First-principles data

Crystal	Symmetry	Case	Theory	Remark	Surface formation energy [J/m²]	experiment
ordered InP0.5As0.5(11-20)	R-3m, rhombohedral	film thickness 7.8 Å	MS2	doubtful: it includes the strain energy of another functional's geometry	0.6	-
AgCu(110)	P4/nmm, tetragonal	film thickness 5.9 Å	EAM (force field)	-	1.2	-
Li3Sb(11-20)	P6_3/mmc, hexagonal	film thickness 11.4 Å	PBE+D3	doubtful: it includes the strain energy of another functional's geometry	0.8	-
CdO	Fm-3m	(001) surface, 18.8 Å film	r2SCAN+rVV10	-	1.0	CdO (Fm-3m): mean surface energy 0.5 J/m² (rough surface enthalpy from heat of dissolution of powder, heat of solution calorimetry)